formula; space group; system; theory; remark; result
rock-salt ZnO with 4.17% Al substitution and 2.08% compensating cation vacancies (both per cation site); -; stress-free, one quasi-random Zn45Al2O48 cell; PBEsol; the same calculation in HSE06 missed its lab check; computed VBM–CBM gap (counting any defect levels) 0.94 eV
CH3NH2 adsorbed on Al-terminated D023-ZrAl3(110); -; -; detailed balance with unit sticking on RPBE//rev-vdW-DF2; the same calculation in rev-vdW-DF2 missed its lab check on binding energies; "log10(kd/s⁻¹) for desorption at 200 °C 10.3; log10(kd/s⁻¹) for desorption at 300 °C 11.3; log10(kd/s⁻¹) for desorption at 400 °C 12.0"
cubic ZnS (F-43m) with Al on 3.12% of the Zn sites (8.0×10²⁰ cm⁻³); -; periodic array of neutral dopants, at the undoped r2SCAN lattice, no spin-orbit coupling; TASK on r²SCAN geometries; the same calculation in HSE06 missed its lab check; computed dopant-induced band-gap change ΔEg between host-derived band edges -0.012 eV
decomposition of SiF₂CH₃* into SiFCH₃* and F* over Ni/Si-terminated NiSi(010) (lattice constants ordered b < a < c); -; -; harmonic transition-state theory on r²SCAN+rVV10//rev-vdW-DF2; the same calculation in rev-vdW-DF2 missed its lab check on barriers; "lg(k_fwd/s⁻¹) at 200 °C 8.0; lg(k_fwd/s⁻¹) at 300 °C 8.8; lg(k_fwd/s⁻¹) at 400 °C 9.4; base-10 logarithm of the per-site reverse rate constant in s⁻¹ at 300 °C and unit coverages 4.4"
aqueous cleavage of the Si-O bond of SiH2(SiH3)-OH (a cluster model of silicon) by OH⁻; -; 3 further explicit waters, etchant at 1 mol/L, associative path; PBE0-D3(BJ)/SMD//B3LYP-D4; this method missed its lab check; "relative Gibbs energy of the pre-reactive complex (25 °C, separated reactants as zero) -11.2 kJ mol⁻¹; activation free energy from the separated reactants to the first transition state (Si–O bond formation) at 25 °C 42.1 kJ mol⁻¹; free energy ΔG of the reaction intermediate referenced to infinitely separated reactants (adduct, 25 °C) 17.1 kJ mol⁻¹; G(TS2) − G(separated reactants) for the Si–O bond-breaking step at 25 °C 39.1 kJ mol⁻¹; free energy of the product complex with respect to the isolated reactants at 25 °C -16.3 kJ mol⁻¹"
extra Sr atom in PSG with P:Si = 1:8; -; charge 0, mean over cells' lowest sites; DD-PBE0 on r²SCAN geometries; "not checked against measurements; the glass is a bond-switching model"; solution energy relative to a free strontium atom -3.51 eV
cubic rhodium aluminide (RhAl); Pm-3m, cubic; vacancy-mediated tantalum diffusion, on Rh's site, paired with a vacancy of Rh; optB86b-vdW on r²SCAN geometries; not checked against measurements; impurity–vacancy binding energy (positive if attractive) 0.13 eV
diamond cubic Si; Fd-3m; Ag on Si's site next to interstitial H, in its lowest form at each charge; r2SCAN; -; "ΔV_rel (q = +1, EF = EV) 9.2 Å3; ΔV_rel (q = +1, EF = EC) 6.4 Å3; minimum dE_f/dε over defect orientations for biaxial tensile strain in the (001) plane, q = +1, EF at the VBM -193 meV/%; biaxial strain coefficient of the defect formation energy ((001) plane, tensile positive), highest value over all orientations, charge state +1, Fermi energy at the valence-band edge -9 meV/%; strain sensitivity of the defect formation energy under [110] uniaxial tensile stress, signed minimum over orientations (q = +1, Fermi level at VBM) -134 meV/%; upper limit over orientations of the formation energy vs. tensile strain slope, uniaxial stress along [110], charge +1, Fermi energy at the valence band edge 19 meV/%"